In the lab, ZrO2 (phase not stated) shows an electron affinity of 2.5 eV. DFT (LDA) predicts that the (001) surface of monoclinic ZrO2 (P2_1/c) (5.3 Å film) has an EA of 3.59 eV.
PET-OMat-S (machine-learned potential) predicts that MnZnF2Cl2 (Cmmm) has a Voigt–Reuss–Hill shear modulus of 22.11 GPa and a polycrystalline Young's modulus (Hill) of 59.69 GPa.
DFT-PBE gives the (001) surface of RuNiSi2 (P2_1) (4.6 Å film) (remark: doubtful: it includes the strain energy of another functional's geometry) a surface energy σ of 1.76 J/m2.
DFT-PBEsol predicts that the (001) surface of TiNbN2 (I4_1/amd) (8.6 Å film) has a N(E) within ~0.2 eV of EF of 0.458 states/eV per atom.
MACE-MPA-0 (machine-learned potential) gives In6Al2Te7S (Amm2) an ω_max(Γ) of the simulation cell of 326.5 cm-1.
PET-OMAD-S (machine-learned potential) gives PtCdAl2 (P-3m1) a volume per atom of 20.5 Å³/atom.
DFT (LDA) gives a free-standing 2D crystal of SnSSe (P6_3mc) (2 layers) a computed minimum direct band gap of 1.081 eV.
DFT-r2SCAN predicts that rocksalt LaTe has a N(E) within ~0.2 eV of EF of 0.669 states/eV per atom and an average Fermi velocity of 6.770 10⁵ m/s.
PBE0 gives F substituting for O (site 5 of 5) in Pb2HfTiO6 (Pmm2) (8.33% F) (remark: doubtful) a net spin magnetisation per cell of 0.250 μB and a maximum spin magnetic moment on a single atom of 0.119 μB.
DFT-PBE predicts that Al substituting for Ga in In3GaO6 (R3) (1 in 4) has a lattice parameter a of 5.439 Å, a c of 14.40 Å, an average bond length at the dopant site (6 nearest neighbors) of 1.983 Å and a change in average atomic volume of -0.874 %.
In the lab, CoPd (Fm-3m) shows a saturation moment per atom of 1.16 μB (extrapolated to 0 K and infinite field, magnetic induction). DFT-PBE gives CoPd (P-6m2) a total magnetic moment per atom of 1.13 μB per atom.
PBE+D3(BJ) gives Hf3ZrP4I4 (P3m1) a density of 6.646 g/cm³, a mean nearest-neighbor separation of 2.679 Å, a lattice parameter a of 7.622 Å, a c of 6.248 Å, an avg. distance from Zr to its 3 NNs of 2.527 Å and an avg. distance from Hf to its 3 NNs of 2.515 Å.